1. Hf4ZrN5 (Immm, No. 71), +1% biaxial strain in the (001) plane: DFT (r2SCAN) volume 11.7 Å^3/atom
2. W3NbS5Se3 (P3m1): rev-vdW-DF2 volume 19.2 Å^3/atom
3. Ni3In2S2 (R-3m): DFT (r2SCAN) volume 16.1 Å^3/atom
4. PbSiP2 (R3m, No. 160), -0.8% biaxial strain in the (0001) plane: PBE+D3(BJ) volume 25.1 Å^3/atom